formula; case; theory; remark; shortest Al-O bond distance [Å]; Al-O bond length (max) [Å]; aluminum–nitrogen bond distance to the adsorbate [Å]
amorphous Al2O3 with 7.2 OH per nm²; "surface Al atom (bonded to 5 O, and to N of the adsorbate; 1.9 Å below the adsorbate-free surface's top heavy atom) beside intact adsorbed tBuNH2, coverage 0.90 per nm²"; r2SCAN+rVV10; "one small patch, and a learned potential made the glass; the surface is metastable, as it has a lower form"; 1.83; 2.16; 2.07